formula; symmetry; system; method; density of states within about 0.4 eV of the Fermi energy [states/eV per atom]
CGe4; P-1; As_Ge (site 4 of 4), 1 out of 24; GFN1-xTB (tight binding); 0.203